Calculations on monoclinic Ca4Au5Sn3 [Cm, No. 8] with DFT (r2SCAN) yield a states at Fermi level with spin-orbit coupling of 0.36 per eV per atom.
Calculations on tetragonal Sc3MgHf2 [P4/mmm, No. 123] with DFT (r2SCAN) yield a states at Fermi level with spin-orbit coupling of 0.99 per eV per atom and a cohesive energy with spin-orbit coupling of 4.28 eV/atom.
With r²SCAN+rVV10, we obtain for monoclinic Hf2VTe6 [C2/m, No. 12] a states at Fermi level with spin-orbit coupling of 0.31 per eV per atom.
With DFT (r2SCAN), we obtain for monoclinic Hf4AuSb [C2/m, No. 12] a states at Fermi level with spin-orbit coupling of 0.51 per eV per atom.
Calculations on MgPt9Sb2 [P4/mmm] with DFT (r2SCAN) yield a states at Fermi level with spin-orbit coupling of 0.42 per eV per atom.
With DFT (r2SCAN), we obtain for orthorhombic Hf2ZrPd3 [Cmmm, No. 65] a states at Fermi level with spin-orbit coupling of 0.86 per eV per atom.
With DFT (r2SCAN), we obtain for L12 NbIr3 a states at Fermi level with spin-orbit coupling of 0.32 per eV per atom and a cohesive energy with spin-orbit coupling of 7.05 eV/atom.
Calculations on orthorhombic Y3Pt2Ga7 [Cmmm, No. 65] with DFT (r2SCAN) yield a states at Fermi level with spin-orbit coupling of 0.36 per eV per atom.
With DFT (r2SCAN), we obtain for La5AuAl19 [I4mm] a states at Fermi level with spin-orbit coupling of 0.51 per eV per atom.
With DFT (r2SCAN), we obtain for CaPdAuSn [F-43m] a states at Fermi level with spin-orbit coupling of 0.39 per eV per atom.
Calculations on Sr4AlSb4 [P42/nmc] with r²SCAN+rVV10 yield a states at Fermi level with spin-orbit coupling of 0.47 per eV per atom.
With r²SCAN+rVV10, we obtain for monoclinic SrLaI2Br2 [C2/c, No. 15] a states at Fermi level with spin-orbit coupling of 0.09 per eV per atom.